| Formula | Symmetry | Case | Method | Remark | Highest zone-center phonon [cm⁻¹] |
|---|---|---|---|---|---|
| BeHgGeSe4 | I-4, #82 | - | SevenNet-0 (machine-learned potential) | without LO-TO splitting | 471 |
| In2Ga2S3Se | P3m1, #156 | pressure: 1.5 GPa | PET-MAD-S 1.6+D3(BJ) (machine-learned potential) | without LO-TO splitting | 339 |
| B2 BaTe | - | pressure: 1.5 GPa | r2SCAN meta-GGA | without LO-TO splitting | 78 |
| NbTaAl2 | Cmmm, #65 | - | HSE06 hybrid DFT | without LO-TO splitting | 335 |
| CsPdBr3 | C2/m | +1.5% biaxial strain in the (100) plane | r²SCAN+D3(BJ)-ATM | without LO-TO splitting | 259 |
| CuInSiS4 | I-4, #82 | biaxially strained by -1% in the (001) plane | DFT (PBEsol) | without LO-TO splitting | 514 |
| TlInCl3 | R3, #146 | biaxially strained by -0.75% in the (0001) plane | DFT (PBEsol) | without LO-TO splitting | 247 |
| MnRh2Ga | Fm-3m, #225 | - | HSE12 | without LO-TO splitting | 250 |